Calculated properties

crystal	symmetry	method	remark	mixing energy relative to Cd₅S₃Se₂ and Zn₅S₃Se₂ in the Immm structure [meV atom⁻¹]
Zn4CdS3Se2	Immm	MACE-MPA-0 (machine-learned potential)	doubtful: the cell and its end members may not have kept one structure	13.20